Crystal & Case & Functional & Remark & Result \\
\hline
WMoGe2Si2 & (100) film, about 8 Å thick (on the ordered crystal's own axes), with Hf for the outermost Ge & DFT (LDA) & - & DOS within ~0.2 eV of E$_F$ 0.649 states/eV per atom \\
VCl$_3$ & isolated sheet & DFT (PBE) & - & work function φ 5.72 eV \\
α-TiPt & (100) slab, 9.3-Å-thick slab & WC & - & DOS within ~0.2 eV of E$_F$ 1.230 states/eV per atom \\
GeSb$_2$SeTe$_3$ & isolated sheet & DFT (PBEsol) & doubtful & E$_{vac}$ − E$_{CBM}$ 4.82 eV \\